At the r2SCAN+rVV10 level, rhombohedral PbTl₃Cs₃Cl₈ (R3̄m) shows a Pb–Cl nearest-neighbor distance of 2.91 Å, a Tl–Cl nearest-neighbor distance of 3.20 Å and a Cs–Cl nearest-neighbor distance of 3.41 Å.
At the r2SCAN level, monoclinic BeCe₂SiC (P2₁/m) shows a centroid of the occupied C 2p PDOS (E_F = 0) of -2.06 eV.